First-principles data

formula; symmetry; case; theory; remark; result
C14 Laves phase Ru2Zr; -; structure optimized with r2SCAN; LAK + Boltzmann transport with a constant mean free path; "the same calculation in r2SCAN missed its lab check; the mean Hall coefficient's sign depends on the scattering that is assumed"; "weak-field ordinary Hall coefficient at 295 K with the magnetic field along the a axis 1.32 ×10⁻¹⁰ m³/C; normal Hall coefficient at 295 K in a weak magnetic field parallel to c (negative for n-type conduction) -1.77 ×10⁻¹⁰ m³/C; directionally averaged low-field Hall coefficient R0 at T = 295 K 0.292 ×10⁻¹⁰ m³/C"
the gas-phase dissociative electron attachment e⁻ + IrH(PF3)3 → Ir(PF3)3⁻ + H; -; -; ωB97M-V//ωB97X-D3(BJ); not checked against measurements; thermodynamic threshold (T = 0 K) 0.28 eV
polar orthorhombic (Pca21) ZrO2 with Gd on 3.12% of the cation sites and Nb on 3.12% of the cation sites; -; stress-free, one quasi-random Zr30GdNbO64 cell; HSE06 hybrid DFT; not checked against measurements; "Hill-averaged bulk modulus 200 GPa; shear modulus (Voigt–Reuss–Hill average) 105 GPa"
CH3CH2CH3 adsorbed on Ru/Si-terminated CsCl-type RuSi(110); -; -; rev-vdW-DF2; -; C–C bond length in the adsorbate 1.52 Å
5-atom Cu cluster on TiN(111) terminated by a complete O layer at the positions of the next N layer; -; most stable flat-lying geometry; r2SCAN+rVV10; "an idealized termination; the flat form isn't level"; "shortest Cu-Cu distance in the cluster 2.29 Å; shortest distance to a surface O atom 1.91 Å; cluster net charge from Bader analysis 1.32 e; total Hirshfeld spin moment of the cluster 0.3 μ_B; adhesion energy relative to the free cluster frozen in its supported geometry (positive = bound) 3.88 eV"
amorphous InGaZnO4 of low density (5.24 g/cm³); -; "O atom (bonded to 1 In and 2 Ga; 2.97 Å from the defect) at an O vacancy holding one H (charge +1; as H on metal; the missing O was bonded to 2 Ga and 1 Zn; nearest metals Ga at 1.7 Å, Zn at 1.8 Å, Ga at 2.8 Å, Zn at 3.4 Å and Ga at 3.7 Å)"; r2SCAN meta-GGA; "such values missed their lab check; a learned potential made the glass; the structure isn't a minimum in HSE06; includes a lasting rearrangement of the glass"; "nuclear quadrupole coupling constant C_Q of ¹⁷O 5.94 MHz; EFG asymmetry parameter η 0.47"
wurtzite-type GaN with zinc substituted on 8.33% and hafnium on 8.33% of the cation sites; -; (0001)-oriented film at 0% biaxial strain, single Ga40Zn4Hf4N48 special quasirandom structure; DFT-LDA; not checked against measurements; k_t² 3.8 %
Nb; Im-3m; titanium on a niobium site at a coherent twin boundary (CTB) on (112), after a lateral shift from the ideal structure; RPBE on r2SCAN geometries; not checked against measurements; E_seg at the site nearest the fault plane, negative for binding -0.109 eV
the gas-phase ligand exchange Ga(CH3)3 + TiCl4 → Ga(CH3)2Cl + Ti(CH3)Cl3; -; -; ωB97X-D3(BJ); -; "entropy change at 298 K and 1 bar from the separated reactants to the singlet activated complex of step 2 of 2 -174.5 J/(mol K); zero-point part of the activation enthalpy with respect to the separated reactants in step 2 of the 2-step singlet mechanism 5.4 kJ/mol"
adsorbed Si2H6 on tetragonal MoSi2(112) (Si termination, 12.1 O/nm² preadsorbed); -; A = 1.24 nm²; RPBE//rev-vdW-DF2; "the same calculation in rev-vdW-DF2 missed its lab check on clean surfaces; the surface itself rearranges; the layer has a lower arrangement that the search missed; may include a further rebuilding of the surface"; binding energy to the surface (negative if bound) 0.09 eV
amorphous HfO2 with 6.7 OH per nm²; -; reaction O-H* + SiH3Me → O-SiH2Me* + H2 (SiH3Me = methylsilane), 1.19 nm² cell; optB88-vdW//r2SCAN+rVV10; "not checked against measurements; one patch of a glass that a learned potential made; other bonds change too"; "reaction energy from the separated reactants to the adsorbed products -0.85 eV; ΔE, separated reactants → separated products -0.76 eV; desorption energy of the gaseous by-product 0.09 eV"
pristine AlN(10-10); -; C atom (bonded to H and 2 C, and to Al of the surface) of intact adsorbed MgCp2, θ = 1.08 nm⁻²; r2SCAN+rVV10; partly dissociated, with a bond stretched by over 18%; "C–H bond length 1.11 Å; shortest C–C bond length 1.41 Å; longest C–C bond length 1.45 Å; bond length between adsorbate C and surface Al 2.35 Å; height above the topmost non-hydrogen atom of the adsorbate-free surface 2.0 Å"
Mg-substituted ZnO in the rocksalt structure (Mg cation-site fraction 25%); -; fully relaxed, single Zn36Mg12O48 SQS; r2SCAN meta-GGA; the same calculation in r2SCAN+rVV10 missed its lab check; energy relative to the wurtzite-type (B4) structure 97.2 meV per formula unit
wurtzite AlN doped with 25% Lu on the cation sites; -; zero stress, single Al36Lu12N48 SQS, homogeneous polarization switching via the nonpolar h-BN-like phase; DFT (PBEsol); "the same calculation in r2SCAN+rVV10 missed its lab check; real films switch at far lower fields"; "forward intrinsic coercive field (maximum-slope estimate from the switching path) 19.4 MV/cm; Ec (intrinsic, max. path slope, backward) 18.1 MV/cm"
methyl-functionalized amorphous SiO2 (model of SiOCH) with 2.8 Si-CH3/nm² and 1.4 OH/nm²; -; reaction OH* + phenol → OPh* + H2O, 1.45 nm² surface unit cell, gas-phase pressure of 10 Pa; transition-state theory on optB88-vdW//r2SCAN+rVV10; "r2SCAN+rVV10 missed its lab check on sticking probabilities; one patch of a glass that a learned potential made; the slab may have a lower form; with estimated vibrations"; "Arrhenius activation energy of the reaction from the adsorbed state at 250 °C 1.42 eV; log10 of the first-order rate constant for reaction of the adsorbed species, in s⁻¹, at 250 °C -1.9; log10 of the rate constant of the reverse reaction in s⁻¹ at 250 °C 1.5; log10 of the reactive sticking coefficient at 250 °C -10.6"
BH2 on Mo(110) with 23.2 preadsorbed B atoms per nm²; -; A = 1.12 nm²; rev-vdW-DF2; an adsorbed state may be short-lived; "Bader net charge Q_ads 0.17 e; adsorption-induced work function change -0.01 eV; highest unscaled harmonic adsorbate frequency ω_max 2612 cm^-1"
bare Ru(0001); -; "reaction MoCl5 → MoCl4* + Cl* at a full inhibitor layer of acetic acid (bound by AcOH → C2H3O2* + ½ H2; 7.6 per nm²), 1.57 nm² cell, gas at 10 Pa"; transition-state theory on r2SCAN+rVV10; "not checked against measurements; each molecule is taken to wait as the bound ion; the adsorbed precursor is ionized, so this holds only at about one per cell; the inhibitors move aside, over an unknown barrier; with estimated vibrations"; "Arrhenius activation energy of the reaction from the adsorbed state at 400 °C 2.22 eV; log10 of the prefactor of the reaction from the adsorbed state in s⁻¹ at 400 °C 11.4; log10 of the first-order rate constant for reaction of the adsorbed species, in s⁻¹, at 400 °C -5.2; log10 of the site-normalized forward reaction rate in s⁻¹ at 400 °C, treating the reaction as irreversible -6.6"
sinoite (Si2ON2); -; W(Si) defect; DD-RSH-CAM; -; "nearest-neighbour W–O distance, charge state -2 1.70 Å; displacement of W from the lattice site in charge state -2 0.77 Å; nearest-neighbour W–O distance, charge state -3 1.97 Å; displacement of W from the lattice site in charge state -3 0.66 Å"
amorphous indium-gallium oxide (3:1 In:Ga); -; "O atom (neighbours Ga at 1.84 Å (which has 4 O), In at 2.17 Å (5 O), In at 2.25 Å (5 O), In at 2.42 Å (5 O); 3.09 Å from the defect) at an O vacancy (charge +1; the missing O was bonded to 4 In; nearest metals In at 2.0 Å, In at 2.2 Å, In at 2.3 Å, In at 3.0 Å and Ga at 3.2 Å)"; r2SCAN meta-GGA; "a learned potential made the glass; it may ionize in a larger cell; this form is never the stable one in HSE06"; "atomic s spin population ρs in the PAW sphere 0.009 electrons; spin-up minus spin-down p occupancy of the atom's PAW sphere 0.045 electrons"
nitrogen-doped SiGe (F-43m) with a dopant concentration of 2.2×10²⁰ atoms/cm³ (0.926% of the silicon replaced); -; atomically ordered alloy, neutral dopants on a regular lattice, r2SCAN cell of the dopant-free crystal, SOC off; TASK on r2SCAN geometries; not checked against measurements; "calculated centre of gravity of the majority-spin impurity band in the band gap above the top of the valence band 0.51 eV; calculated minimum energy E_min of the impurity-derived majority-spin gap states (vs. VBM) 0.35 eV; calculated height of the majority-spin in-gap dopant band top above the VB edge 0.56 eV; degree of filling of the spin-majority impurity band in the forbidden gap 96 %; in-gap IB weight on N (majority spin, ↑) 13 %; total projected weight on N's neighbors of the in-gap impurity states in the majority spin channel 37 %"
IrLuGe; Pnma; structure optimized with r2SCAN, axes chosen so that c > a > b; PBEsol + Boltzmann transport with a constant mean free path; not checked against measurements; "transverse orbital magnetoresistance ratio averaged over three axes for field times mean free path of 100 T nm 0.69 %; transverse orbital magnetoresistance ratio averaged over three axes for field times mean free path of 1000 T nm 28 %; longitudinal orbital MR ratio [ρ(B) − ρ(0)]/ρ(0) at Bℓ = 100 T nm, three-axis mean 0.41 %; longitudinal orbital MR ratio [ρ(B) − ρ(0)]/ρ(0) at Bℓ = 1000 T nm, three-axis mean 12 %"
the third intermediate in the aqueous cleavage of the Ge-O bond of Ge(OH)3-OGeH3 (a cluster model of GeO2) by water; -; "3 further explicit waters, in pure water, associative path; at this point: adduct"; ωB97M-V/SMD//B3LYP-D4; -; "Ge(central)–O(leaving) Wiberg index 0.41; net atomic charge of the germanium centre from intrinsic atomic orbitals 1.73 e; leaving-oxygen IAO charge -0.79 e"
ZrPbO3; Pbam; Ca(Pb) defect, 4h site, CN = 8 (O), d_avg = 2.73 Å; r2SCAN meta-GGA; -; "unpaired-spin count for q = +1 1; unpaired-spin count for q = 0 0.0; unpaired-spin count for q = -2 0.0"
(0001)-oriented wurtzite AlN between short-circuited (110)-oriented TiN electrodes; -; sharp-interface monodomain model, 8 cation planes, TiN (NaCl prototype, Fm-3m) strained to the film's in-plane cell; TASK on r2SCAN+rVV10 geometries; "the same calculation in r2SCAN+rVV10 missed its lab check; the electrode is strained by up to 6.0%; includes any change in the interface's bonding"; n-type SBH difference between polarization states (away from minus toward the electrode) 1.56 eV
a single Mo adatom on Cu(100) with Ag in a quarter of its top layer; -; -; transition-state theory on RPBE with r2SCAN+rVV10's prefactor; "not checked against measurements; the adatom is metastable, as it's lower once it enters or rearranges the surface; the added element's arrangement is assumed; the prefactor is assumed, and may be tenfold off"; "rate per path of the adatom exchange mechanism with a surface-layer atom at 25 °C 660000 s⁻¹; rate per path of the adatom exchange mechanism with a surface-layer atom at 100 °C 1.5e+07 s⁻¹; rate per path of the adatom exchange mechanism with a surface-layer atom at 250 °C 5.1e+08 s⁻¹; rate per path of the adatom exchange mechanism with a surface-layer atom at 400 °C 3.7e+09 s⁻¹"
the reaction AlH(CH3)2* → Al(CH3)2* + H* on Al/Sc-terminated Al3Sc(111); -; -; harmonic transition-state theory on rev-vdW-DF2; this method missed its lab check on barriers; "decadic logarithm of the forward rate coefficient in s⁻¹ at 200 °C 12.8; decadic logarithm of the forward rate coefficient in s⁻¹ at 300 °C 12.8; decadic logarithm of the forward rate coefficient in s⁻¹ at 400 °C 12.8; log10 of the reverse rate coefficient in s⁻¹ per surface site at 300 °C, for unit coverages of the reacting species 10.4; log10 of the fraction of gas-phase collisions with the surface that lead to reaction at 300 °C 0.0"
NiAl; Pm-3m; in shear on (112) along [-1-11], other stresses relaxed; DFT (PBEsol); -; "τ_true at shear strain γ = 42% 8.26 GPa; τ_true at shear strain γ = 45.5% 8.15 GPa"
FeB-type HfSi; Pnma; r2SCAN structure, axes b < c < a; PBEsol + Boltzmann transport with a constant mean free path; the same calculation in r2SCAN missed its lab check; "apparent charge-carrier density from the modulus of the mean Hall constant at 295 K 0.610 ×10²² cm⁻³; Hall mobility μH at 295 K per nanometer of mean free path 3.34 cm² V⁻¹ s⁻¹"
gas-phase reaction LaEt3 + NH3 → LaEt2(NH2) + C2H6; -; -; transition-state theory on CCSD(T)//PBE0-D3(BJ); "not checked against measurements; the reactants first form a complex; the barrier from the reactants' complex may be much higher"; "log10 of the rate per molecule in s⁻¹ at a co-reactant partial pressure of 100 Pa and 200 °C 6.0; log10 of the rate per molecule in s⁻¹ at a co-reactant partial pressure of 100 Pa and 300 °C 5.5; log10 of the rate per molecule in s⁻¹ at a co-reactant partial pressure of 100 Pa and 400 °C 5.2"
the gas-phase dissociation Ir(OH)3⁺ → Ir(OH)2 + OH⁺; -; -; ωB97M-V//ωB97X-D3(BJ); "not checked against measurements; a ground state's spin is unsure; spin-contaminated"; ΔE_diss(0 K) 7.42 eV
the gas-phase reaction BH2Ph → BH + C6H6; -; -; PBE0-D3(BJ); -; "magnitude of the imaginary vibrational frequency at the first-order saddle point 604 cm^-1; transition-state B-H bond length (bond being broken) 1.337 Å; transition-state B-C bond length (bond being broken) 2.024 Å; interatomic distance between carbon and hydrogen in the transition state, for the bond that forms 1.263 Å"
tetragonal perovskite TiBaO3; -; As(O) defect, site 1b, first coordination shell 2 × Ti, average site–Ti distance 2.05 Å; r2SCAN with HSE06 band edges; "the perfect host is probably unstable at 0 K; the host's gap is unsure; this method missed its lab check"; "(+3/+1) defect level above the top of the valence band 2.33 eV; (+3/+1) defect level below the bottom of the conduction band 0.98 eV"